Simulation summary

Within PBEsol, diffusion of the pair of substitutional Mg and a vacancy on Cu sites along the (211) twin boundary in θ-CuAl2 (remark: not checked against measurements; the defect's lowest form includes an antisite, and might come apart) is found to have a segregation energy from the same defect in bulk CuAl2 (negative if bound) of -0.92 eV.